crystal & space group & case & functional & remark & directionally averaged hole effective mass (harmonic mean) [m₀] \\
\hline
Cd1 Li2 S3 Si1 Te1 & Cm & - & r2SCAN meta-GGA & - & 1.028 \\
C$_{16}$H$_4$Cl$_4$N$_4$ & P-1 & +1% (010) biaxial strain & rVV10 & doubtful & 1.157 \\
stolzite (lead tungstate) & - & +1% uniaxial deformation along [001], cell otherwise fixed & DFT-LDA & - & 1.555 \\
Cd3 Pb1 S3 Te1 & R3m & - & r2SCAN meta-GGA & - & 0.571 \\